Computed values

[r2SCAN-L] RhCu2Ga (P4/mmm): density of states N(E) averaged over approximately EF ± 0.2 eV = 0.226 states/eV per atom, mean carrier speed at the Fermi energy = 6.594 10⁵ m/s